[HSE06 on r2SCAN geometries] amorphous In-Zn oxide (In:Zn = 1:3), O atom (bonded to 1 In and 3 Zn; 3.44 Å from the defect) at an O vacancy holding two H (charge 0; as two H on metals; the missing O was bonded to 1 In and 3 Zn; nearest metals Zn at 2.1 Å, Zn at 2.1 Å, Zn at 2.3 Å, In at 2.3 Å and Zn at 3.2 Å) (remark: such values missed their lab check; a learned potential made the glass): ¹⁷O C_Q = 3.67 MHz
[r2SCAN+rVV10//rev-vdW-DF2] reaction Nb(N(CH3)2)5(g) + Si2H6(g) → NbSi2(s) + 5 CH3NCH2(g) + 11/2 H2(g) (remark: this method missed its lab check, putting depositions too far uphill): reaction energy (electronic) = 5.18 eV, ΔG_rxn (200 °C, each gas at 1 bar) = -1.40 eV, ΔG_rxn (300 °C, each gas at 1 bar) = -2.57 eV, ΔG_rxn (400 °C, each gas at 1 bar) = -3.75 eV
[transition-state theory on rev-vdW-DF2//r2SCAN+rVV10] bare Ru(0001) surface, H2 adsorbed on a full inhibitor layer of aniline (bound by aniline → C6H6N* + ½ H2; 1.9 per nm²), lateral cell area: 1.57 nm² (remark: r2SCAN+rVV10 missed its lab check on layers' densities and losses): activation energy of non-dissociative desorption at 250 °C (Arrhenius) = 0.33 eV, log10 of the molecular desorption rate constant in s⁻¹ at 150 °C = 11.2, log10 of the molecular desorption rate constant in s⁻¹ at 250 °C = 11.9, log10 of the molecular desorption rate constant in s⁻¹ at 350 °C = 12.4, log10 of the molecular desorption rate constant in s⁻¹ at 450 °C = 12.8
[DFT-r2SCAN] amorphous mixed oxide of indium, gallium and zinc in the atomic proportions 2:1:1, Zn atom (bonded to 4 O; 3.80 Å from the defect) at an O vacancy (charge +2; the missing O was bonded to 3 In; nearest metals In at 2.2 Å, In at 2.5 Å, Ga at 2.7 Å, Zn at 2.7 Å and Zn at 2.8 Å) (remark: such values missed their lab check; a learned potential made the glass; includes a lasting rearrangement of the glass): ⁶⁷Zn C_Q = 18.8 MHz, quadrupolar asymmetry = 0.81
[DD-r2SCAN] diamond (carbon), Hf_C defect, spin-polarized, total moment 0 μB at charge state 0 and 1 μB at charge state -1 (remark: such values missed their lab check): relaxation energy in charge state 0, from the equilibrium geometry of charge state -1 = 0.04 eV, Huang–Rhys factor S for relaxation in charge state 0 from the geometry of charge state -1 = 1.9, accepting-mode phonon energy ħΩ for charge state 0, along the 0/-1 configuration coordinate = 19 meV, relaxation energy in charge state -1, from the equilibrium geometry of charge state 0 = 0.65 eV, Huang–Rhys factor S for relaxation in charge state -1 from the geometry of charge state 0 = 35, accepting-mode phonon energy ħΩ for charge state -1, along the 0/-1 configuration coordinate = 18 meV
[optB88-vdW//rev-vdW-DF2] deposition of solid Mo from MoCl5 vapor and 5/6 equiv of gaseous B2H6 with 5/3 BCl3 and 5/2 H2 as gaseous byproducts (remark: this method missed its lab check, putting depositions too far uphill): reaction energy (electronic) = -1.41 eV, ΔG_rxn (200 °C, each gas at 1 bar) = -2.94 eV, ΔG_rxn (300 °C, each gas at 1 bar) = -3.20 eV, ΔG_rxn (400 °C, each gas at 1 bar) = -3.45 eV
[r2SCAN+rVV10] otherwise H-covered Si(001)-2×1, with one P atom in the nearest like top site that isn't bonded to the site, reaction SiHCl3(g) → SiHCl2* + Cl* (dissociative adsorption) at the two atoms of one dimer (bare Si and bare Si), no H on P, 2.36 nm² cell: d(Si-Si) of the new bond, product = 2.35 Å, interatomic distance of the newly created Cl-Si bond in the reaction product = 2.08 Å
[optB86b-vdW on r2SCAN geometries] orthorhombic nickel monosilicide (Pnma), Ag_Ni defect, rich limits from the elemental reference phases or the onset of spontaneous vacancy formation, neglecting secondary compound phases (remark: not checked against measurements): dissolution energy of Ag from bulk Ag (Ni-rich) = 2.42 eV, dissolution energy of Ag from bulk Ag (Si-rich) = 1.44 eV
[rev-vdW-DF2] elementary step Ta(CH3)3Cl* + AlH3Cl* → TaH(CH3)3Cl* + AlH2Cl* on Al-terminated Al3Ta(110): d_TS(Al-H), breaking bond = 2.46 Å, transition-state Ta–H distance for the bond being formed = 3.04 Å, modulus of the imaginary harmonic frequency of the transition structure on a rigid slab = 131 cm^-1, q_Bader(ads) at the TS = -2.60 e, zero-point vibrational energy correction to the forward reaction barrier = 0.00 eV
[DFT-r2SCAN] 4H-SiC (P63mc), Hf migration by the interstitial mechanism, path: the lowest for long-range travel within one plane, charge +4 (remark: a rival form or path lies close; not checked against measurements): migration volume (positive if pressure raises the barrier) = 1.7 Å³, slope of migration energy vs. tensile biaxial strain in the (001) plane = 337 meV/%, smallest signed change in migration barrier per unit tensile strain over all orientations, uniaxial stress along [100] = 98 meV/%, max. dE_m/dε over orientations (uniaxial stress ∥ [100], tensile ε > 0) = 191 meV/%
[HSEsol] rutile tin dioxide (P42/mnm), (Al_Sn + F_O) complex, minimum-energy configuration at every charge state (remark: the supercell may bias an open shell's anisotropy; not checked against measurements): lowest principal value of the elastic dipole tensor for q = +1, E_F = E_VBM (positive = expansive) = -16.8 eV, second-largest principal value of the elastic dipole tensor P_ij at q = +1 with the Fermi level at the valence band edge (positive sign for expansion) = -11.0 eV, highest principal component of the elastic dipole tensor, P_max (charge state +1, Fermi level at the valence band maximum, positive for expansion of the host) = 1.5 eV
[DD-PBE0 on r2SCAN+rVV10 geometries] perovskite SrTiO3 with 1 Mg for Ti and 2 Ta for Ti in 4 formula units, lowest arrangement found, stress-free, space group P-1 (remark: not checked against measurements; its symmetry isn't settled): computed band-gap energy = 3.51 eV
[PBEsol ΔSCF on r2SCAN+rVV10 geometries] hydroxylated α-Al2O3(0001) slab carrying 15.3 bridging OH groups per square nanometer of surface, P atom (in F4P; bonded to 4 F, and to O of the surface) of reacted PF5 (split into F4HOP (with OH from the slab, with no bond to the surface) and F (on Al)), coverage = 0.73/nm2 (remark: not checked against measurements; other products may be lower): ΔBE(P 2p3/2) vs. gas-phase PF5 (reference P bonded to 5 F) = -3.21 eV
[ωB97M-V//ωB97X-D3(BJ)] gas-phase dissociative ionization e⁻ + SiF3(OiPr) → SiF2(OiPr)⁺ + F + 2 e⁻ (remark: not checked against measurements): thermochemical threshold E_th(0 K) = 14.51 eV
[HSE06 on r2SCAN geometries] amorphous InGaZnO4 (cooled at 3 K/ps), O atom (bonded to 1 In, 2 Ga and 1 Zn; 3.13 Å from the defect) at an O vacancy (charge +2; the missing O was bonded to 3 In; nearest metals In at 2.2 Å, In at 2.3 Å, In at 2.4 Å, Zn at 2.8 Å and Ga at 3.4 Å) (remark: such values missed their lab check; a learned potential made the glass; includes a lasting rearrangement of the glass): ¹⁷O C_Q = -2.18 MHz
[r2SCAN ΔSCF on r2SCAN+rVV10 geometries] bare C54-phase TiSi2(001), surface Ti atom (bonded to 5 Si, and to Cl of the adsorbate; 0.1 Å above the adsorbate-free surface's top heavy atom) beside reacted HCl (split into Cl (on Ti) and H (on Si and Ti)), coverage = 0.64/nm2 (remark: its lab check passed, but had no case like this; the thin slab distorts; the surface is metastable, as it has a lower form; includes a rearrangement of the slab; its calibration, in a metal, may not carry over; other products may be lower): Ti 2p3/2 core-level binding energy (CLBE, Fermi-level reference, aligned to one measured peak) = 454.21 eV
[DFT-r2SCAN] c-Si (Fd-3m) at a substitutional Ge doping level of 3.9×10²⁰ cm⁻³ (atomic fraction 0.781%), periodic neutral impurities, r2SCAN lattice of the undoped host, spin-orbit coupling neglected (remark: not checked against measurements): number of free carriers each dopant contributes to the host bands = 0.00
[rev-vdW-DF2] MoO2Cl2/H(1 ML, fcc)/Co(0001), undissociated, 1.19 molecules/nm² (remark: not checked against measurements): electronic adsorption energy ΔE_ads, exothermic negative = -0.38 eV
[r2SCAN (VASP)] cubic gallium arsenide (F-43m), Y substituting for Ga at an extrinsic stacking fault (ESF) on (111), charge state 0, relative to its bulk site (remark: not checked against measurements): segregation energy E_seg (negative if favorable) in locally cubic stacking, 1.2 Å from the fault center on the anion-face side = -0.129 eV, site energy ΔE in a hexagonal (h) stacking environment, 2.0 Å from the centre of the planar defect towards the cation-terminated face = -0.079 eV, E_site (hexagonal stacking, 4.5 Å from the fault midplane toward the anion face) = -0.082 eV, E_seg (cubic stacking, 5.3 Å from the fault midplane toward the cation face) = -0.126 eV, E_seg (cubic stacking, 8.6 Å from the fault midplane toward the cation face) = -0.003 eV
[PBEsol on r2SCAN+rVV10 geometries] rock-salt-structured MgO with Mg-site Be substitution (4 in 16 f.u.), (001)-oriented film, -1% biaxial epitaxial strain, one SQS supercell, P1 symmetry, a_pc ≤ b_pc (remark: not checked against measurements): site-averaged aa component of the O Born effective charge tensor = -1.94 e, mean Born charge of oxygen in the b direction = -1.95 e, avg. O Born effective charge (BEC, cc component) = -1.95 e
[HISS] N vacancy near the interface of SiO2 on Si3N4, distance to interface 2 = 5.0 Å, in a-Si3N4, Si coordination number 3 (remark: one site in one model; the same calculation in HSE06 missed its lab check): (+1/-1) charge transition level above the VBM of amorphous Si3N4 = 1.98 eV
[transition-state theory on optB88-vdW//r2SCAN+rVV10] amorphous SiO2 with 4.1 OH/nm², reaction O-H* + HfCl4 → O-HfCl3* + HCl, A = 1.45 nm², P = 10 Pa (remark: r2SCAN+rVV10 missed its lab check on sticking probabilities; one patch of a glass that a learned potential made; the slab has a lower form): log10 of the net rate per site in s⁻¹ at 150 °C, for this reaction in the absence of competing ones = 4.2, log10 of the net rate per site in s⁻¹ at 250 °C, for this reaction in the absence of competing ones = 4.1, log10 of the net rate per site in s⁻¹ at 350 °C, for this reaction in the absence of competing ones = 4.0, log10 of the net rate per site in s⁻¹ at 450 °C, for this reaction in the absence of competing ones = 3.8
[r2SCAN+rVV10] bare Cu(111) surface, reaction [C12H28NSi]* + Hf(NMe2)4 → NMe2* + [C12H28NSi]Hf(NMe2)3* (Hf(NMe2)4 = tetrakis(dimethylamido)hafnium) at a full inhibitor layer of (dimethylamino)dimethyl(octyl)silane (bound by SiMe2(nOct)(NMe2) → SiC12H28N* + ½ H2; 1.3 per nm²), lateral cell area: 1.48 nm² (remark: an unconfirmed saddle): atoms-in-molecules (AIM) charge of the reacting Cu atom at the transition state = 0.14 e, atoms-in-molecules (AIM) charge of the reacting Hf atom at the transition state = 2.42 e
[B2GP-PLYP-D3(BJ)//ωB97X-D3(BJ)] the gas-phase dissociation Mg(NH2)(OiPr) → Mg(NH2) + OiPr (remark: not checked against measurements): bond dissociation energy at 0 K = 4.19 eV
[DFT-r2SCAN] amorphous mixed oxide of indium, gallium and zinc in the atomic proportions 1:3:2, metal with a share of the trapped electrons at interstitial H (charge -1; with two electrons trapped on metals) (remark: such values missed their lab check; a learned potential made the glass; some sites include a lasting rearrangement of the glass; most sites are probably less stable than at charge +1): average absolute value of e²qQ/h (C_Q) for ⁶⁷Zn at 4 such sites occupied by zinc = 23.2 MHz, unsigned ⁶⁷Zn QCC (C_Q), min. over 4 Zn sites = 17.2 MHz, largest absolute ⁶⁷Zn NQCC (C_Q) of 4 sites with Zn in that position = 35.1 MHz, 1σ scatter of absolute ⁶⁷Zn C_Q values over 4 sites occupied by Zn = 8.3 MHz, ⁷¹Ga QCC magnitude (C_Q), avg. of 15 sites where the metal is Ga = 21.1 MHz, ⁷¹Ga nuclear quadrupole coupling constant C_Q (smallest absolute value, 15 sites with Ga in that position) = 12.1 MHz
[rev-vdW-DF2 on r2SCAN+rVV10 geometries] individual Na atom on a free-standing 1H-MoTe2 monolayer in which O occupies one Te site of the upper Te plane (remark: the same calculation in r2SCAN+rVV10 missed its lab check): binding energy at the most stable site, relative to the free atom (positive = bound) = 1.50 eV, energy relative to an adatom on the pristine sheet at its deepest site = -0.68 eV
[RPBE] diffusion of the Si vacancy along the (103)[010] symmetric tilt grain boundary in C11b WSi2 (remark: not checked against measurements): E_seg relative to the same defect in bulk WSi2 (negative = bound) = -1.44 eV
[harmonic transition-state theory on optB88-vdW//rev-vdW-DF2] reaction Al(N(CH3)2)(iPr-amd)* → Al(iPr-amd)* + N(CH3)2* on Al-terminated θ-CuAl2(001), iPr-amd: N,N'-diisopropylacetamidinate (remark: the same calculation in rev-vdW-DF2 missed its lab check on barriers): log10 k_f(200 °C) in s⁻¹ = 3.5, log10 k_f(300 °C) in s⁻¹ = 5.4, log10 k_f(400 °C) in s⁻¹ = 6.7, log10 k_b (s⁻¹ per site, unit coverages) at 300 °C = 10.8
[ωB97M-V without VV10//ωB97X-D3(BJ)] gaseous SnCl2(thf), name: dichloro(tetrahydrofuran)tin (remark: not checked against measurements): mean electronic polarisability at zero frequency = 18.0 Å³
[RPBE] interstitial Cu at the (10-12) twin boundary in TaN with the WC structure, 0.69 nm² per solute atom (remark: not checked against measurements): free-surface minus interface segregation energy per solute atom (Rice-Wang, negative = embrittling), with the most stable site on either fracture surface = -2.75 eV
[DD-PBE0 on HSE06 geometries] wurtzite gallium nitride (P63mc), B_Ga defect, charge +1, spin 1/2, about C3v symmetry, nucleus: Ga with 4 N at 1.93 to 2.05 Å, 5.2 Å from the atom with the most spin, mean of 3 alike: e²qQ/h for ⁶⁹Ga = 24.6 MHz, Voronoi atomic spin population ρ = 0.001 electrons
[DFT-r2SCAN] diamond cubic silicon (Fd-3m), (C_i + O_i) complex, charge +1, Cs symmetry, local vibrational mode: the 3rd highest of 4: KE(defect O)/KE(mode) = 0.82, kinetic energy fraction of the mode localized on a Si neighbor at 1.76 Å from the defect O = 0.07, kinetic energy fraction of the mode localized on a Si neighbor at 1.77 Å from the defect O = 0.06, KE(defect C)/KE(mode) = 0.02, angle of the mode eigenvector to a ⟨111⟩ axis at the defect's oxygen atom = 3 °